DFT results

crystal & symmetry & case & functional & calculated bandgap energy [eV] \\
\hline
CsRbAg₂Br₆ & P4/mmm & ordering with P4/mmm symmetry, 33% of pairs unlike & r²SCAN & 0.00 \\